cotunnite-type CaH2 [#62] / LDA (VWN) / theoretical bandgap: 2.73 eV
MgAg2GeTe4 [#82], ε_biax = -0.8% in the (001) plane / HSE06@PBE (remark: doubtful: the step to a band edge, which was taken from another method's bands, may not hold here) / theoretical bandgap: 1.00 eV
Ga4Al4P3As5 [Pm], +0.8% uniaxial strain along [010] / GGA-PBEsol / theoretical bandgap: 0.97 eV
ordered Ba0.5Ca0.5HfO3 [#123] / GW (G₀W₀@PBE) / theoretical bandgap: 5.26 eV
2H-SiC [#186] / GGA-PBE / theoretical bandgap: 2.30 eV; vs experiment: band gap = 3.2 eV (2H)
LuMo6S8 [#148], ε_biax = +2.4% in the (0001) plane / DFT-LDA / theoretical bandgap: 0.00 eV; vs experiment: unstrained LuMo6S8 (PbMo6S8 type, R-3): band gap = 0 eV (a metal, no gap)
ZrGeO4 [#11], pressure: 6 GPa / r²SCAN / theoretical bandgap: 4.35 eV
ordered In0.5Al0.5Sb [#115], [001], [110] shear strain component = +1.5% / DFT-LDA / theoretical bandgap: 0.54 eV
CrNiSe2 [#164], +0.8% strain applied along the [1-100] axis / HSEsol / theoretical bandgap: 0.00 eV
IrPtP2F2 [#156], pressure: 1.5 GPa / revPBE / theoretical bandgap: 0.00 eV
ordered KTa0.5Nb0.5O3 [#99] / GGA-PBEsol / theoretical bandgap: 1.52 eV; vs experiment: KTa0.5Nb0.5O3 (alloy): band gap = 3.6 eV
Zn3BiPAs2 [#187] / r²SCAN / theoretical bandgap: 0.00 eV
ordered Ge1.5Si1.5N4 [#6], [100], [010] shear strain component = +1.5% / PBE0@PBE / theoretical bandgap: 5.53 eV
Ba2TiSnO6 [#99], -1.5% strain applied along the [110] axis / GGA-PBEsol / theoretical bandgap: 2.52 eV
Ge5C3 [#215], lattice parameters set to Si5C3 values / BLYP / theoretical bandgap: 0.00 eV
ordered W0.5Mo0.5N [#25], ε = +1.5% along [100], all other strain components zero / GGA-PBE / theoretical bandgap: 0.00 eV